Computed values

| Formula | Space group | System | Method | Remark | log₁₀ cv for 50% B trapping at 100 °C (cv in vacancies per host atom) | log₁₀ cv for 50% B trapping at 400 °C (cv in vacancies per host atom) | log₁₀ cv for 50% B trapping at 800 °C (cv in vacancies per host atom) |
|---|---|---|---|---|---|---|---|
| TaN | P-62m | B trapped at a vacancy of Ta, the lowest of the inequivalent Ta sites | PBEsol on rescaled r²SCAN geometries | not checked against measurements; includes the vacancy's move to another kind of site | -36.2 | -20.2 | -12.7 |
| WC (tungsten carbide) | P-6m2 | V_W–B complex | r2SCAN meta-GGA | not checked against measurements | -26.4 | -15.3 | -10.1 |
| Ti2CN | I4_1/amd | V_N–B complex | RPBE on rescaled r²SCAN geometries | not checked against measurements | -41.4 | -23.2 | -14.7 |
| CoSi2 (cobalt silicide) | Fm-3m | V_Si–B complex | r²SCAN+rVV10 on rescaled r²SCAN geometries | not checked against measurements; the lowest interstitial has a host atom off its site, which may take a high barrier to reach; in the undisturbed crystal it would dissolve less, bind to vacancies much more strongly and perhaps move faster | -17.8 | -9.9 | -6.3 |
| V2AlC (vanadium aluminum carbide) | P6_3/mmc | V_C–B complex | RPBE on rescaled r²SCAN geometries | not checked against measurements | -46.1 | -25.4 | -15.8 |
| Au | Fm-3m | B–vacancy complex | PBEsol on rescaled r²SCAN geometries | not checked against measurements | -2.4 | -1.7 | -1.3 |